Computed values

r²SCAN predicts that Ruddlesden-Popper Sr3Fe2O6 has a net magnetic moment μ of 0.00 μ_B/atom. r²SCAN predicts that Sr2Ga3Sn (P3m1) has a net magnetic moment μ of 0.00 μ_B/atom. HSE predicts that Ag2HgSnTeSe3 (P1) has a net magnetic moment μ of 0.00 μ_B/atom. r²SCAN predicts that CoBe3 (I4/mmm) has a net magnetic moment μ of 0.25 μ_B/atom.